compound, symmetry, system, theory, result
B12GeC2, Cm, +1.2% uniaxial strain along [001], DFT (PBEsol), energy difference ΔE with respect to the unstrained lattice 1.564 meV atom⁻¹; uniaxial stress (tension positive) 5.561 GPa
tetragonal CoGe2Ni3Si2, P4mm, +0.8% uniaxial strain along [001], SevenNet-0 (machine-learned potential), energy difference ΔE with respect to the unstrained lattice 0.612 meV atom⁻¹; uniaxial stress (tension positive) 1.948 GPa
hexagonal LaCl3, P63/m, +2.4% biaxial strain in the (0001) plane, MACE-MPA-0 (machine-learned potential), energy difference ΔE with respect to the unstrained lattice 3.756 meV atom⁻¹; average of the two in-plane principal stresses (tension taken as positive) 0.845 GPa
In2Ga2AsSb3, Cm, +1.5% biaxial strain in the (001) plane, PET-OMat-S+D3(BJ) (machine-learned potential), energy difference ΔE with respect to the unstrained lattice 3.414 meV atom⁻¹; average of the two in-plane principal stresses (tension taken as positive) 1.172 GPa